Benchmark for Mn2N (P63/mmc)

Lattice constant c. Calculations give 8.76 Å with DFT (r2SCAN). Measurements give 4.529 Å (hcp).

Lattice constant a. Calculations give 2.606 Å with DFT (r2SCAN). Measurements give 2.83 Å (ζ, hP3).